aluminum (Al) (Fm-3m, cubic), atomic O_ads on the (111) face, unreconstructed, with the B step (close-packed, with a triangular microfacet), on the vicinal (332) surface with terraces 13.1 Å wide, one O per 8.5 Å of step, with O at the step, bonded to 2 Al of the step's edge and 1 Al of the step's foot
functional: PBEsol
remark: not checked against measurements
E − E(most stable terrace site): 0.08 eV